{"compound": "Ga2CsH3P2O10", "space_group": "No. 14", "method": "HSE06 hybrid DFT", "computed minimum direct band gap [eV]": 6.55, "computed band gap including spin-orbit coupling [eV]": 6.55}
{"compound": "NaAg4F7", "space_group": "P1", "method": "HSE06 hybrid DFT", "largest sphere-integrated Ag moment magnitude [μB]": 0.58, "largest sphere-integrated F moment magnitude [μB]": 0.10}
{"compound": "Sn2Ga3FeY3", "space_group": "No. 189", "method": "r2SCAN meta-GGA", "resistivity × MFP, worst axis [×10⁻¹⁶ Ω m²]": 80.6}
{"compound": "Al16Pd7Mg6", "space_group": "No. 225", "method": "r2SCAN meta-GGA", "Im ε_inter at ħω = 0.5 eV": 89, "Im ε_inter at ħω = 0.75 eV": 45, "Im ε_inter at ħω = 1 eV": 45, "Im ε_inter at ħω = 1.25 eV": 47, "Im ε_inter at ħω = 1.5 eV": 43, "Im ε_inter at ħω = 2 eV": 22}
{"compound": "Pd2Pt5Al", "space_group": "I4/mmm", "method": "r2SCAN meta-GGA", "palladium electric field gradient (Vzz) [×10²¹ V/m²]": 0.23, "ηQ(Pd)": 0.00, "modulus of the palladium nuclear quadrupole coupling e²Qq/h [MHz]": 3.71, "highest NQR transition frequency for Pd [MHz]": 1.11, "aluminum electric field gradient (Vzz) [×10²¹ V/m²]": -0.57, "ηQ(Al)": 0.00}
{"compound": "AgYSr2S4", "space_group": "No. 10", "method": "r2SCAN meta-GGA", "volume per atom [Å^3/atom]": 24}
{"compound": "Pt14AuIn", "space_group": "Amm2", "method": "r2SCAN meta-GGA", "N_5d(EF) of Pt in states/(eV·Pt atom)": 1.47, "N_5d(EF) of Au in states/(eV·Au atom)": 0.24, "N_5s(EF) of In in states/(eV·In atom)": 0.088, "N_5p(EF) of In in states/(eV·In atom)": 0.16}
{"compound": "Pd2Zr4N", "space_group": "No. 227", "method": "r2SCAN meta-GGA", "mean net atomic charge of Zr from Bader analysis [e]": 1.45, "mean net atomic charge of Pd from Bader analysis [e]": -1.94, "mean net atomic charge of N from Bader analysis [e]": -1.91}
{"compound": "AgCa2Sb", "space_group": "No. 123", "method": "r2SCAN+rVV10", "mean net atomic charge of Ca from Bader analysis [e]": 1.35, "mean net atomic charge of Ag from Bader analysis [e]": -1.05, "mean net atomic charge of Sb from Bader analysis [e]": -1.65}
{"compound": "PdRh2Hf", "space_group": "No. 123", "method": "r2SCAN meta-GGA", "reflectance at 450 nm [%]": 57, "reflectance at 550 nm [%]": 45, "reflectance at 633 nm [%]": 44, "reflectance at 650 nm [%]": 46}
{"compound": "FeCoRhGa", "space_group": "F-43m", "method": "r2SCAN meta-GGA", "saturation magnetisation μ_0M_s [T]": 1.16, "spin polarisation at the Fermi level [%]": 93}
{"compound": "ZnIr2Y3", "space_group": "No. 123", "method": "r2SCAN meta-GGA", "zinc electric field gradient (Vzz) [×10²¹ V/m²]": 3.03, "ηQ(Zn)": 0.00, "modulus of the zinc nuclear quadrupole coupling e²Qq/h [MHz]": 8.93, "highest NQR transition frequency for Zn [MHz]": 2.68}
{"compound": "C7H7NO6Sr", "space_group": "No. 2", "method": "HSE06 hybrid DFT", "computed electronic band gap [eV]": 4.8}
{"compound": "ZnMnSb", "space_group": "No. 11", "method": "r2SCAN meta-GGA", "B0 [GPa]": 58}
{"compound": "In4AuCa", "space_group": "No. 51", "method": "r2SCAN meta-GGA", "ε1 at 633 nm": -13, "imaginary permittivity ε″ at 633 nm": 24}
{"compound": "Cs3OCl", "space_group": "No. 62", "method": "r2SCAN+rVV10", "modulus of the chlorine nuclear quadrupole coupling e²Qq/h [MHz]": 1.71, "highest NQR transition frequency for Cl [MHz]": 0.949}